SevenNet-l3i5 (machine-learned potential) gives ZnZr3 (space group Pmmn) (remark: without LO-TO splitting) an ω_max(Γ) of 174 cm^-1. PET-OMat-S (machine-learned potential) predicts that In5P3S3 (space group Pmm2, #25) has a formation energy of -0.37 eV/atom. r2SCAN meta-GGA predicts that the magnesium zinc oxide Mg2ZnO3 (space group I4/mmm, #139) (+0.8% uniaxial strain parallel to [001]) has a calculated lowest direct bandgap of 4.155 eV. DFT (PBEsol) predicts that intermetallic NbRu2Cu (space group P4/mmm, #123) has a bulk modulus B0 of 258 GPa.